HSE06 at r²SCAN's lattice run on indium gallium zinc oxide InGaZnO4 (P2/m), Si incorporated on the Ga sublattice neighboring an In vacancy defect, ordered rows of Ga and Zn, defect charge -2, C1 point symmetry finished: mean distance from Si to 4 O neighbours (for the defect's Si) = 1.653 Å